monoclinic HfO2 (P21/c), interstitial Au, charge 0, spin 1/2, about C1 symmetry, nucleus: Hf with 7 O at 2.03 to 2.29 Å, 4.39 Å from the atom with the most spin by r2SCAN on HSE06 geometries (remark: hardly checked against measurements for such a metal; this charge is never the stable one; the isotropic part lacks core polarization) -> isotropic ¹⁷⁷Hf hyperfine coupling a 26.7 MHz, axial ¹⁷⁷Hf hyperfine coupling b (A∥ = a + 2b) 1.39 MHz